Simulation summary

- graphite (C) [P6_3/mmc, No. 194], (0001) in-plane biaxial strain of +1%: rVV10 strain energy Es 6.556 meV per atom, ⟨σ∥⟩ (tension positive) 11.59 GPa
- tetragonal LiBGeO4 [I-4, No. 82], [110], [001] shear strain component = +1.5%: PBE strain energy Es 0.535 meV per atom, shear stress 1.109 GPa
- tetragonal InAgS2, under biaxial strain of +3% in the (110) plane, other dimensions fixed: PET-OMat-S (machine-learned potential) strain energy Es 15.62 meV per atom, ⟨σ∥⟩ (tension positive) 3.072 GPa
- monoclinic Ge2Sb2S5 [Cm, No. 8], (001) in-plane biaxial strain of -1%: MACE-MPA-0 (machine-learned potential) strain energy Es 0.975 meV per atom, ⟨σ∥⟩ (tension positive) -0.617 GPa
- InAlO3 [R3c], +0.5% biaxial strain in the (11-20) plane: MACE-MPA-0+D3(BJ) (machine-learned potential) strain energy Es 0.478 meV per atom, ⟨σ∥⟩ (tension positive) 1.473 GPa
- orthorhombic Si2GeO6 [C222, No. 21], (001) in-plane biaxial strain of +1%: PBE strain energy Es 0.939 meV per atom, ⟨σ∥⟩ (tension positive) 1.165 GPa
- bridgmanite (MgSiO3) [Pnma, No. 62], uniaxial strain ∥ [100]: +1.5%: rigid-ion Morse (force field) strain energy Es 2.135 meV per atom, σ (uniaxial, tension positive) 5.168 GPa
- Mg2SnSiN4 [I-4], +1.5% uniaxial strain along [100]: PBE strain energy Es 1.058 meV per atom, σ (uniaxial, tension positive) 2.111 GPa
- monoclinic Ni2PdPtFe2 [P2/m, No. 10], [001], [010] shear strain component = +1.5%: MACE-MPA-0 (machine-learned potential) strain energy Es 0.636 meV per atom, shear stress 1.030 GPa
- tetragonal W2CaBaO8 [I-4, No. 82], under biaxial strain of -1.5% in the (001) plane, other dimensions fixed: PET-OMAD-S (machine-learned potential) strain energy Es 3.773 meV per atom, ⟨σ∥⟩ (tension positive) -2.866 GPa
- tetragonal LiH2N, under biaxial strain of -4.5% in the (110) plane, other dimensions fixed: PBEsol strain energy Es 7.702 meV per atom, ⟨σ∥⟩ (tension positive) -3.962 GPa
- trigonal Al3Ga3As5Sb [P3m1, No. 156], (0001) in-plane biaxial strain of +2%: r²SCAN strain energy Es 9.212 meV per atom, ⟨σ∥⟩ (tension positive) 2.997 GPa
- chalcopyrite CuGaSe2 [I-42d], +3% uniaxial strain along [110], other dimensions held: PBEsol (remark: doubtful) strain energy Es 6.686 meV per atom
- alpha-quartz SiO2 [P3_121, No. 152], (0001) in-plane biaxial strain of -2%: BKS (force field) strain energy Es 3.067 meV per atom, ⟨σ∥⟩ (tension positive) -1.999 GPa
- orthorhombic ScInN2 [Pna2_1, No. 33], uniaxial strain ∥ [100]: -1.2%: PBEsol strain energy Es 0.783 meV per atom, σ (uniaxial, tension positive) -1.388 GPa
- monoclinic Ge2HfN4 [Cc, No. 9], under biaxial strain of +1.5% in the (100) plane, other dimensions fixed: PBEsol strain energy Es 6.814 meV per atom, ⟨σ∥⟩ (tension positive) 6.026 GPa